First-principles data

We ran PBEsol on a (010) slab of alpha-CaH2 (5.4 Å film) (remark: doubtful: it includes the strain energy of another functional's geometry) and found that its E_surf is 0.77 J m⁻².
We ran PBEsol on W-site Ta in TiWCu4 [F-43m] (25% Ta) and found that its DOS near EF (about ±0.4 eV) is 1.126 states/eV per atom, its spin polarization P close to the Fermi level is -7.30 %, its total spin magnetic moment of the cell is 7.203 μ_B and its maximum local spin moment is 0.596 μ_B.
We ran r2SCAN+D3(BJ) on Ta substituting for Hf in HfZrS3Te [P3m1] (1 in 4) and found that its cell length a is 3.674 Å, its lattice parameter c is 12.29 Å, its mean dopant-site bond length (CN = 6) is 2.503 Å and its volume change per atom is -1.942 %.
When a (10-10) slab of LiAuSn2 [P-3m1] (11.3 Å film) is calculated with PBEsol, the work function Φ is 3.99 eV.
When a (0001) slab of Ti3Pb [P63/mmc] (4.7 Å film) is calculated with PBE, the DOS near EF (about ±0.2 eV) is 1.959 states/eV per atom.
We ran r2SCAN on BaHfAl4 [R3m] (under +1% of biaxial strain in the (111) plane) and found that its DOS near EF (about ±0.4 eV) is 0.557 states/eV per atom.
When an isolated sheet of rhombohedral CrBr3 (1 layer) is calculated with LDA, the electron affinity χ is 4.84 eV.
We ran LDA on a (100) slab of ZrTiSi2 [Pmn21] (7.5 Å film) (remark: doubtful: it includes the strain energy of another functional's geometry) and found that its E_surf is 2.16 J m⁻².
We ran r2SCAN on an isolated sheet of Bi5SbTe2Se7 and found that its theoretical band gap is 1.05 eV.
When Ga4AlP5 [I-4m2] is calculated with PBEsol, the elastic constant C13 is 61.54 GPa, the elastic constant C33 is 133.7 GPa, the elastic constant C44 is 65.51 GPa, the Voigt-Reuss-Hill Poisson ratio ν_VRH is 0.249, the HV (empirical estimate) is 7.771 GPa and the polycrystalline longitudinal elastic wave velocity vl is 6.371 km s⁻¹.
We ran r2SCAN on a neutral Hf vacancy defect in a sheet of HfSe2 (36-atom cell) (remark: doubtful: the moment doesn't fit the electron count, so bands are partly filled on this k-mesh) and found that its total spin magnetic moment of the cell is 2.999 μ_B and its maximum local spin moment is 0.275 μ_B.
We ran PBEsol on a (100) slab of HfSiSe [P4/nmm] (7.2 Å film) and found that its E_surf is 1.69 J m⁻².
Measurements on SiC (F-43m) find a = 4.36 Å (β, cubic, 300 K) and a density of 3.21 g/cm³ (β, cubic, theoretical). When 3C-SiC is calculated with PBE, the cell length a is 4.386 Å, the D_calc is 3.155 g/cm^3, the average nearest-neighbor distance is 1.899 Å and the minimum interatomic distance excluding H atoms is 1.899 Å.
When an isolated sheet of SnGeSe4 is calculated with PBE, the ionization potential (IP) is 5.81 eV.
We ran PBEsol on a (111) slab of Cs2HfCl6 [Fm-3m] (17.8 Å film) and found that its electron affinity χ is 2.66 eV.
When a (100) slab of Al2NP [P-4m2] (5.3 Å film) is calculated with PBE, the ionization potential (IP) is 4.64 eV.
When SnSi2O6 [C2] is calculated with PBEsol, the D_calc is 3.533 g/cm^3, the average nearest-neighbor distance is 1.662 Å, the cell length a is 9.198 Å, the unit-cell edge length b is 4.869 Å, the lattice parameter c is 5.687 Å and the conventional unit cell angle β is 90.69 degrees.
We ran PBE+D3(BJ) on a neutral In vacancy defect (6-fold site) in Zn3In2S6 [P3m1] (33-atom cell, from the pure elements) and found that its formation enthalpy is 4.89 eV.
Experimentally, undoped SiO2 (phase not stated) has a band gap of 9.0 eV (indirect). When neutral interstitial O in α-cristobalite SiO2 (24-atom cell) is calculated with PBE+D4, the theoretical widest band gap in the vicinity of the Fermi level is 4.595 eV and the theoretical energy gap between occupied and unoccupied states is 4.595 eV.
When GaAl3As4 [Amm2] is calculated with PET-OMat-S (machine-learned potential), the mean atomic volume is 23.6 Å^3/atom.
We ran PBEsol on a (010) slab of In3AlGa2P3As3 [Cm] (12.2 Å film) and found that its ionization potential (IP) is 5.04 eV.
We ran PBE+D3(BJ) on a sheet of 3R-MoS2 [R3m] (4 layers) and found that its theoretical band gap is 0.89 eV.
We ran PBE on a neutral S vacancy defect (4-fold site) in Li6SiWS8 [P-42m] (32-atom cell, from the pure elements) and found that its formation enthalpy is 1.78 eV.
We ran PET-OMat-S (machine-learned potential) on a (10-10) slab of Ni2Ge [P63/mmc] (14.0 Å film) and found that its E_surf is 1.60 J m⁻².